- free-standing (111) slab of polar orthorhombic (Pca21) HfO2 with 6 cation layers, polar axis c, with 1 × (OH⁻ added on the positive face and H⁺ added on the negative face), doped with 2 N for O and 1 O vacancy per 45 Å² cell, dopants in the outermost cation layer at the polarization's positive face: r2SCAN on r2SCAN+rVV10 geometries (remark: not checked against measurements; includes a lasting rearrangement of the host) solution energy (taking up NH3 and giving off H2O) 2.099 eV per N
- isolated (0001)-oriented La2O3 film with 6 cation layers, taken from the hexagonal P-3m1 structure, indexed on a 3.9 × 3.9 × 6.1 Å cell, 2×2 cell, bare, doped with 2 N for O and 1 O vacancy per 53 Å² cell, dopants in the middle layers: r2SCAN+rVV10 (remark: not checked against measurements) solution energy (taking up NH3 and giving off H2O) 3.968 eV per N, magnitude of the change on doping in the vacuum-level step 0.45 eV